Simulation summary

Q: What does r2SCAN+rVV10 give for one Nb atom on free-standing graphene bearing a double vacancy with 4 rim substitutions alternating between N and O (where the adatom comes to rest) (remark: the spin state depends on the k-mesh)?
A: The Hirshfeld moment on Nb is 2.51 μB and the total magnetic moment is 3 μB.

Task: estimate the r2SCAN+rVV10 result for 1T-HfS2 monolayer, free-standing, with adjacent upper-face and lower-face S vacancies at minimum separation and one Nb atom (where the adatom comes to rest) (remark: the spin state depends on the k-mesh).
Answer: Hirshfeld moment on Nb 0.03 μB and total magnetic moment 1 μB